Computed values

vdW-DF-cx run on CoNi4PtW6 (space group #38), (100) plane strained biaxially by -1.5% finished: density of states within about 0.4 eV of the Fermi energy = 0.789 states/eV per atom
HSE03 run on FeHfPd6 (space group #123) (remark: not the ground state; doubtful: the average over energy may be far from the value at the Fermi level itself, and can even change the other way) finished: density of states within about 0.4 eV of the Fermi energy = 0.288 states/eV per atom
r²SCAN-L run on Se8SnW3 (space group #187) finished: density of states within about 0.4 eV of the Fermi energy = 0.183 states/eV per atom
HSE06 hybrid DFT run on Fe2Ge3La2Si (space group #2) finished: density of states within about 0.4 eV of the Fermi energy = 0.363 states/eV per atom
r2SCAN meta-GGA run on B12Ti (space group #225) finished: density of states within about 0.4 eV of the Fermi energy = 0.139 states/eV per atom, G_VRH = 191.7 GPa, E_Hill = 450.3 GPa, second-order elastic constant C11 = 394.0 GPa, second-order elastic constant C12 = 148.8 GPa, second-order elastic constant C44 = 258.7 GPa
r²SCAN+D3(BJ) run on C26H12Br4FeO2S12 (space group #15), (001) plane strained biaxially by -1% finished: density of states within about 0.4 eV of the Fermi energy = 0.097 states/eV per atom, electron spin polarization in an energy window around EF = -29.60 %, largest on-site spin moment = 3.841 Bohr magnetons
SCAN+rVV10 run on AsP3Sb4Ti8 (space group #139) finished: density of states within about 0.4 eV of the Fermi energy = 0.620 states/eV per atom
HSE06+D3(BJ) run on C12H8N2Te4 (space group #2), P = 0.5 GPa (remark: doubtful: the cell isn't fully relaxed) finished: density of states within about 0.4 eV of the Fermi energy = 0.071 states/eV per atom
DFT-LDA run on Hf3N7V4 (space group #12) finished: density of states within about 0.4 eV of the Fermi energy = 0.344 states/eV per atom
rev-vdW-DF2 run on Al6AsBi2Ti15 (space group #69), cell parameters taken from Ti15In6Bi2As finished: density of states within about 0.4 eV of the Fermi energy = 1.029 states/eV per atom
r2SCAN meta-GGA run on Al5Ni6Pb (space group #65) finished: density of states within about 0.4 eV of the Fermi energy = 0.399 states/eV per atom
GGA-PBEsol run on Ag2SiTe3 (space group #8) finished: density of states within about 0.4 eV of the Fermi energy = 0.393 states/eV per atom